r2SCAN gives YMgAg4Al2 (space group R-3m) an imaginary part of the interband dielectric function at 3 eV of 14 and an imaginary part of the interband dielectric function at 5 eV of 4.7.

r2SCAN predicts that SrRhCu$_{2}$ (space group R$\bar{3}$m) has an imaginary part of the interband dielectric function at 3 eV of 9.1 and an imaginary part of the interband dielectric function at 5 eV of 4.2.

r²SCAN+rVV10 gives Y$_{6}$Si$_{2}$AsTe$_{3}$ (space group C2/m) an imaginary part of the interband dielectric function at 3 eV of 8.3 and an imaginary part of the interband dielectric function at 5 eV of 10.

r2SCAN gives CaNiAl$_{3}$ (space group P2$_{1}$/m) an imaginary part of the interband dielectric function at 0.5 eV of 65, an imaginary part of the interband dielectric function at 0.75 eV of 49, an imaginary part of the interband dielectric function at 1 eV of 35, an imaginary part of the interband dielectric function at 1.25 eV of 24, an imaginary part of the interband dielectric function at 1.5 eV of 23 and an imaginary part of the interband dielectric function at 2 eV of 17.